Computed values

1. hydroxylated (101) face of α-cristobalite (SiO2) bearing 4.9 Q³ silanols per nm², etch step (*O)3SiF + H2(g) → (*O)2SiHF + *OH (H2 breaking the Si-O back bond), periodic slab with a lateral area of 1.63 nm²: r2SCAN+rVV10 (remark: charges from the smooth valence density) Bader charge of the reacting Si atom at the transition state 3.21 e, Bader charge of the reacting O atom at the transition state -1.53 e